{"compound": "NiRuTaO6", "space_group": "Pmn21, No. 31", "method": "r2SCAN+U", "largest atomic magnetic moment [Bohr magnetons]": 1.69, "saturation magnetization [T]": 0.00}